Calculated properties

β-MnB (001), t_film = 8.1 Å | PBEsol | surface energy: 3.69 J/m²
ordered PbS₀.₅Te₀.₅ (11-20) [No. 166], t_film = 8.9 Å | PBEsol (remark: doubtful: it includes the strain energy of another functional's geometry) | surface energy: 0.33 J/m²
GaBO₂S (010) [No. 46], t_film = 13.5 Å | MACE-MPA-0 (machine-learned potential) | surface energy: 0.28 J/m²
Zn₂PdPt (110) [No. 47], t_film = 8.7 Å | PET-MAD-S 1.6 (machine-learned potential) | surface energy: 1.38 J/m²